First-principles data

According to r2SCAN meta-GGA, dissolved Ga in cobalt disilicide (Fm-3m, No. 225) (rich limits set by the pure elements or spontaneous vacancies, ignoring other compounds) (remark: this method missed its lab check; this route is in doubt) has an equilibrium activation energy for diffusion by the Si vacancy mechanism, relative to its most stable site (Co-rich limit) of 3.25 eV and an equilibrium activation energy for diffusion by the Si vacancy mechanism, relative to its most stable site (Si-rich limit) of 3.86 eV.
According to optB86b-vdW on r2SCAN geometries, dissolved Na in niobium disilicide (P6222, No. 180) (rich limits set by the pure elements or spontaneous vacancies, ignoring other compounds) (remark: the same calculation in r2SCAN missed its lab check) has an equilibrium activation energy for diffusion by the Si vacancy mechanism, relative to its most stable site (Nb-rich limit) of 2.36 eV and an equilibrium activation energy for diffusion by the Si vacancy mechanism, relative to its most stable site (Si-rich limit) of 3.96 eV.
At the RPBE on r2SCAN geometries level, dissolved Li in iridium monosilicide (Pnma, No. 62) (rich limits set by the pure elements or spontaneous vacancies, ignoring other compounds) (remark: the same calculation in r2SCAN missed its lab check) shows an equilibrium activation energy for diffusion by the Si vacancy mechanism, relative to its most stable site (Ir-rich limit) of 2.52 eV and an equilibrium activation energy for diffusion by the Si vacancy mechanism, relative to its most stable site (Si-rich limit) of 6.50 eV.
At the RPBE on r2SCAN geometries level, dissolved Bi in tungsten silicide (I4/mmm, No. 139) (rich limits set by the pure elements or spontaneous vacancies, ignoring other compounds) (remark: the same calculation in r2SCAN missed its lab check; may not be converged with the cell's size; this route is in doubt) shows an equilibrium activation energy for diffusion by the Si vacancy mechanism, relative to its most stable site (W-rich limit) of 1.21 eV and an equilibrium activation energy for diffusion by the Si vacancy mechanism, relative to its most stable site (Si-rich limit) of 1.66 eV.